## BrCa₂CuO₂ in R-3m, No. 166
GGA-PBEsol results
formation energy: -2.20 eV atom⁻¹

## Mg2PdO4 in Cmmm
GGA-PBEsol results
static k value: 8.9

## MoN₃Y in Pmc2₁, No. 26
GGA-PBEsol results
average electron effective mass: 0.75 m0

## HfSiV in P4/nmm, No. 129
r²SCAN results
ρ_0 × λ (∥ c): 32.04 10⁻¹⁶ Ω m²